Simulation summary

According to HSE06 hybrid DFT, the (110) surface of V2MoCr (space group P4/mmm) (8.4 Å film) has a work function Φ of 4.74 eV.